Calculated properties

Crystal; Symmetry; experiment; Theory; Formation energy from the elements [eV atom⁻¹]
TaS2; R-3m; TaS2 (phase not stated): formation enthalpy -354 kJ/mol (298.15 K); PBE+D3(BJ); -1.14